First-principles data

When Bi2Mg2RbCs in P4mm, #99 is calculated with DFT-PBEsol, the cell parameter a is 4.966 Å, the c-axis lattice parameter is 8.860 Å, the crystal density is 5.206 g/cm3 and the mean nearest-neighbour (NN) spacing is 3.258 Å.
We ran DFT-PBEsol on Nb6C5N in P-31m, #162 (remark: without LO-TO splitting) and found that its ω_max(Γ) is 733 cm-1.
We ran DFT-HSE06 on CoFe5 in Amm2 (+0.8% uniaxial strain along [100]) and found that its net magnetic moment μ is 2.6 Bohr magnetons per atom.
When AlMn4Ti in F-43m, #216 (-4.5% biaxial strain parallel to (111)) is calculated with DFT-r2SCAN, the volume per atom is 12 Å3/atom.
When α-SnSe (strained +1.12% in shear between [010] and [001]) is calculated with vdW-DF2, the CBM effective mass is 0.22 m_0.
We ran DFT-PBEsol on Rh2PuSi2 in I4/mmm, #139 (+3% biaxial strain parallel to (100)) (remark: not the ground state) and found that its net magnetic moment μ is 1.1 Bohr magnetons per atom.
When Ca4Zn2N2BiSb in P4/mmm, #123 (strained +4.5% in shear between [001] and [110]) is calculated with DFT-r2SCAN, the mean nearest-neighbour (NN) spacing is 2.446 Å, the shortest center-to-vertex distance in the Bi coordination polyhedron is 3.181 Å and the d_max from Bi to its first coordination shell is 3.557 Å.
When Bi2PrAg3 in P-3m1, #164 is calculated with MACE-MPA-0 (machine-learned potential), the volume per atom is 25 Å3/atom.